Calculated properties

Sc$_{4}$GaSe$_{2}$S (P2/m) by r²SCAN → electrons per atom (filled shells, Sc 3d) 1.9, band centre from the Fermi level (filled shells, Sc 3d) -2.85 eV, electrons per atom (filled shells, Ga 4s) 1.3, band centre from the Fermi level (filled shells, Ga 4s) -6.40 eV, electrons per atom (filled shells, Ga 4p) 2.7, band centre from the Fermi level (filled shells, Ga 4p) -1.59 eV
V$_{4}$FeGe$_{3}$ (I4/mcm) by r²SCAN → electrons per atom (filled shells, V 3d) 4.0, band centre from the Fermi level (filled shells, V 3d) -1.78 eV, electrons per atom (filled shells, Fe 3d) 6.7, band centre from the Fermi level (filled shells, Fe 3d) -3.00 eV, electrons per atom (filled shells, Ge 4s) 1.4, band centre from the Fermi level (filled shells, Ge 4s) -9.64 eV
Ag$_{14}$InSb (Amm2) by r²SCAN → electrons per atom (filled shells, Ag 4d) 9.9, band centre from the Fermi level (filled shells, Ag 4d) -4.84 eV, electrons per atom (filled shells, In 5s) 1.4, band centre from the Fermi level (filled shells, In 5s) -5.88 eV, electrons per atom (filled shells, In 5p) 2.6, band centre from the Fermi level (filled shells, In 5p) -3.67 eV
Co$_{2}$PdPt$_{4}$Cu (P4mm) by r²SCAN → electrons per atom (filled shells, Co 3d) 7.6, band centre from the Fermi level (filled shells, Co 3d) -2.80 eV, electrons per atom (filled shells, Pd 4d) 9.3, band centre from the Fermi level (filled shells, Pd 4d) -2.70 eV, electrons per atom (filled shells, Pt 5d) 9.0, band centre from the Fermi level (filled shells, Pt 5d) -3.44 eV